Calculated properties

harmonic transition-state theory on RPBE//rev-vdW-DF2 gives the reaction CH2CN* → CHCN* + H* on Al-terminated RuAl(100) a decadic logarithm of the forward rate coefficient in s⁻¹ at 200 °C of 1.8, a decadic logarithm of the forward rate coefficient in s⁻¹ at 300 °C of 4.0, a decadic logarithm of the forward rate coefficient in s⁻¹ at 400 °C of 5.5 and a lg(k_rev/s⁻¹) at 300 °C, site-normalised, unit coverages of 3.4.
harmonic transition-state theory on optB88-vdW//rev-vdW-DF2 gives the loss of one H atom from adsorbed CH3C(C)C(C)CH2 to the Ru(0001) surface, leaving CH2C(C)C(C)CH2* and H*, at an oxygen precoverage of 3.9 atoms per nm² (cell cross-section 1.02 nm^2) (remark: the same calculation in rev-vdW-DF2 missed its lab check on clean surfaces' barriers; the layer rearranges into a higher form than its reference, and a lower one may exist) a decadic logarithm of the forward rate coefficient in s⁻¹ at 200 °C of 2.1, a decadic logarithm of the forward rate coefficient in s⁻¹ at 300 °C of 3.9, a decadic logarithm of the forward rate coefficient in s⁻¹ at 400 °C of 5.2 and a lg(k_rev/s⁻¹) at 300 °C, site-normalised, unit coverages of 6.6.